First-principles data

At the HISS level, an N vacancy with added S near the interface of SiO2 on Si3N4 (1.1 Å into the amorphous SiO2 from interface 1) (remark: one site in one model; the defect moves or rebonds away from this site; its rebonding leaves an atom further out short of a bond; not checked against measurements) shows a passivation energy referenced to crystalline orthorhombic S8, negative when exothermic, with E_F at mid-gap of amorphous Si3N4 of -0.17 eV and a reaction energy of defect + H2S → passivated defect + H2 (negative if exothermic), Fermi level at mid-gap of amorphous Si3N4 of 0.33 eV.

At the LAK on r2SCAN geometries level, a Ga atom (bonded to 4 O at 1.79 to 1.88 Å) in amorphous Ga-Zn oxide (Ga:Zn = 1:1) (defect-free, quenched sample 7) (remark: such values missed their lab check; a learned potential made the glass) shows a gallium-71 quadrupolar coupling C_Q of -18.5 MHz.

According to binary-encounter-Bethe (BEB) theory on G0W0 levels//ωB97X-D3(BJ), gaseous Si(iBu)Cl2 (name: dichloro(isobutyl)silicon) (remark: not checked against measurements) has a total ionisation cross section σ_ion for 10 eV electrons of 0.188 Å², a total ionisation cross section σ_ion for 12 eV electrons of 0.532 Å², a total ionisation cross section σ_ion for 15 eV electrons of 2.90 Å², a total ionisation cross section σ_ion for 20 eV electrons of 8.07 Å², a total ionisation cross section σ_ion for 30 eV electrons of 15.3 Å² and a total ionisation cross section σ_ion for 50 eV electrons of 20.7 Å².

According to LAK on r2SCAN geometries, an O atom (neighbours Ga at 1.89 Å (which has 5 O), Zn at 1.91 Å (4 O), Ga at 1.92 Å (5 O); 3.2 Å from the defect) at interstitial H (charge -1; as H on metal; nearest metals Ga at 1.6 Å, Zn at 1.8 Å, Ga at 3.0 Å, Ga at 3.1 Å and Ga at 3.2 Å) in a-GaZnO (Ga:Zn = 2:1) (remark: such values missed their lab check; a learned potential made the glass; usually not the lowest form at this charge; includes a lasting rearrangement of the glass) has a nuclear quadrupole coupling constant C_Q of ¹⁷O of 4.20 MHz and a quadrupolar asymmetry of 0.22.